Calculated properties

[PBEsol] α-cristobalite SiO2(101) with a single-silanol density of 4.9 nm⁻², band of the bend of OH bonded to In and Si (one mode per cell) at the reacting site before the step In-O-H* + HfCl4 → In-O-HfCl3* + HCl (earlier: InMe3 binds at O-H and loses Me as CH4, then H2O replaces the grafted group's Me with OH, releasing CH4 (twice)), simulation cell of 1.6 nm² (remark: such values missed their lab check in r2SCAN+rVV10): harm. freq. = 1231 1/cm